DFT results

When In2BiSbS2 (space group Cm) is calculated with LDA, the electron band mass is 0.13 mₑ.
When Li7O2I3 (space group I4/mmm) is calculated with r²SCAN, the electron band mass is 0.80 mₑ.
We ran r²SCAN on SrSiO3 (space group P212121) and found that its electron band mass is 0.44 mₑ.
When In2SnTeO8 (space group Cmmm) is calculated with r²SCAN, the electron band mass is 0.22 mₑ.
We ran LDA on Na2SnGeI6 (space group R3) (remark: doubtful) and found that its electron band mass is 0.36 mₑ.
When In2SeS5 (space group P1) is calculated with optB86b-vdW, the electron band mass is 0.41 mₑ.
When Fr2Au6SeS3 (space group Cm) is calculated with r²SCAN (remark: doubtful), the electron band mass is 0.36 mₑ.
We ran rev-vdW-DF2 on Pb2MgI6 (space group P-31m) and found that its electron band mass is 0.39 mₑ.
When SnGeS4 (space group P21) is calculated with rev-vdW-DF2, the electron band mass is 0.40 mₑ.
When SnPbInI7 (space group Cm) is calculated with r²SCAN (remark: doubtful), the electron band mass is 0.91 mₑ.
We ran optPBE-vdW on HgSc2SeTe3 (space group P1) and found that its electron band mass is 0.41 mₑ.
We ran PBEsol+D3(BJ) on SrCdS2O8 (space group R-3) and found that its electron band mass is 0.57 mₑ.
When LaNbSe4 (space group C2/c) is calculated with mTASK, the electron band mass is 0.39 mₑ.
We ran r²SCAN on Mg3NBi (space group Pm-3m) and found that its electron band mass is 0.22 mₑ.
When AgCd2InSe4 (space group I-42m) is calculated with HSE06, the electron band mass is 0.10 mₑ.
We ran PBEsol+D4+SOC on RbK4AgSb2 (space group R-3m) and found that its electron band mass is 0.18 mₑ.
We ran r²SCAN on Na3AlAsP (space group C2/m) (remark: doubtful) and found that its electron band mass is 0.22 mₑ.
We ran HSE06 on MgSeO4 (space group Pmn21) and found that its electron band mass is 0.49 mₑ.
When MgPb3SeSTe2 (space group Pm) is calculated with HLE17, the electron band mass is 0.48 mₑ.
We ran vdW-DF2 on SrMgF4 (space group I41/a) and found that its electron band mass is 0.53 mₑ.
We ran r²SCAN on KAlTe2 (space group I-42d) and found that its electron band mass is 0.27 mₑ.
We ran r²SCAN on MgGaAlSe2STe (space group P1) and found that its electron band mass is 0.26 mₑ.
When CsLaTe2 (space group R3m) is calculated with HSE06, the electron band mass is 0.57 mₑ.
We ran PBEsol+D3(BJ) on Ga2Se5 (space group I4/m) and found that its electron band mass is 0.22 mₑ.